Calculated properties

| Formula | Case | Theory | Remark | Lowest unoccupied eigenvalue of the reacted slab, referenced to the vacuum level, with no gas-phase products present [eV] |
|---|---|---|---|---|
| β-phase Si₃N₄ (0001) surface functionalized with fluorine at 6.0 atoms/nm² and NH at 6.0 groups/nm² | etch step (*N)SiF3 + H2O(g) → *NH + SiF3(OH)(g) (H2O breaking the last Si-N back bond; once the site has reacted with 2 HF), 1.50 nm² cell | r2SCAN+rVV10 | one edge is a state of the slab's back | -1.47 |